Computed values

Ta3N5 (110)/WSe2 (0001) heterointerface | r²SCAN+rVV10 with HSE06 band edges | band offset VBM(film) − VBM(substrate) -0.719 eV | band offset CBM(film) − CBM(substrate) 0.101 eV
PrNi2Ge2 (I4/mmm) | DFT-r2SCAN | bulk modulus 120 GPa
P21/c As2S3(010) on R-3m Bi2Te3(0001) | r²SCAN+rVV10 with HSE06 band edges | band offset VBM(film) − VBM(substrate) -0.823 eV | band offset CBM(film) − CBM(substrate) 1.62 eV
tetragonal Ta8Sn (I4/mmm) | DFT-r2SCAN | mean atomic volume 18.4 Å^3/atom
Ca0.9B0.1O1.05/GaN interface | r²SCAN with hybrid band edges (remark: a learned potential made the glass) | valence band offset (VBO, hole barrier) 0.541 eV
rhombohedral Ga2O3 (01-12)/Si (110), coincidence cell 2 | r²SCAN+rVV10 | work of separation 2.26 J/m2 | shortest nearest-neighbor distance across the interface 1.65 Å | interfacial dipole -1.09 eV
MgI2 (0001)/hexagonal CdS (0001)A | r²SCAN+rVV10 | work of separation 0.282 J/m2 | shortest nearest-neighbor distance across the interface 3.36 Å | interfacial dipole -0.595 eV
monolayer InSe on TaN(110) | r²SCAN+rVV10 with HSE06 band edges (remark: the sheet didn't stay whole; this method failed a lab check: a barrier's change between two contacts, against spectra) | barrier height Φ_Bn 1.07 eV | barrier height Φ_Bp 1.34 eV